Calculated properties

r²SCAN gives MoPt2SnSe8 in P2/m (remark: doubtful: it includes the strain energy of another functional's geometry) a formation energy of -0.38 eV/atom.
OFR2 predicts that Au8AgSn2 in C2/m has a density of states within about 0.4 eV of the Fermi level of 0.289 states/eV per atom.